MACE-MPA-0 (machine-learned potential) predicts that KNaH2O2 (Pm) (remark: without LO-TO splitting) has a highest-frequency Γ mode without LO–TO splitting of 3718 cm-1.
RPBE gives ordered Sr0.5Ca0.5NbO3 (P4/mmm) a DOS within ~0.2 eV of E_F of 0.241 states/eV per atom.
DFT-r2SCAN predicts that ZnSiO3 (Imm2) has a direction-averaged hole mass m_h (harmonic mean) of 1.050 m_0.
BLYP predicts that LaYAl2O6 (I-42m) has an electron band mass of 0.68 m_0.
DFT-PBE gives Cr7MoN8 (Cm) (-0.75% biaxial strain in the (001) plane) (remark: doubtful: the cells may differ in a second way, such as a distortion that only some of them made, so their differences needn't come from the stated change) an average nearest-neighbor distance of 1.981 Å, a minimum first-shell distance around Mo of 2.068 Å and a longest center-to-vertex distance in the Mo coordination polyhedron of 2.106 Å.
PET-MAD-S 1.6 (machine-learned potential) predicts that TiSiC2 (P3m1) has an incompressibility of 183 GPa.
DFT-PBEsol predicts that ordered Mg0.75Cd0.25O (Pm-3m) has a lowest optical-branch frequency at the BZ center (negative for an imaginary mode) of 140.8 cm-1, an average high-frequency dielectric constant of 3.954, an orientationally averaged refractive index in the long-wavelength limit of 1.988 and a signed birefringence (n_ε − n_ω) of 0.000.
GFN1-xTB (tight binding) predicts that B2NP (R3m) (+1.6% biaxial strain in the (11-20) plane, other dimensions held) (remark: without LO-TO splitting) has a highest-frequency Γ mode without LO–TO splitting of 912 cm-1.
PET-MAD-S 1.6 (machine-learned potential) gives an atomically thin sheet of ordered HfS0.75Te0.75Se0.5 (+1% biaxial strain in its plane) an E(ε) − E(0) of 1.823 meV/atom and an avg. in-plane σ_2D (tension > 0) of 0.684 N/m.
DFT-PBE predicts that ordered HgSe0.5S0.5 (P-4m2) (-2.4% biaxial strain in the (100) plane) has a volume per atom of 28.3 A^3/atom.
DFT-r2SCAN predicts that Ga4AlN2Sb3 (R3m) (remark: doubtful: it includes the strain energy of another functional's geometry) has a ΔH_f of 0.15 eV/atom.
DFT-PBEsol gives wurtzite ZnTe (P63mc) a lattice constant a of 4.282 Å, a lattice constant c of 7.050 Å, a ρ of 5.724 g/cm3 and an average nearest-neighbor distance of 2.628 Å. In the lab, it shows a = 4.31, c = 7.09 Å (hexagonal high-temperature form, high-temperature form, above 430 C). In the lab, ZnTe (F-43m) shows a density of 5.7 g/cm³ (300 K).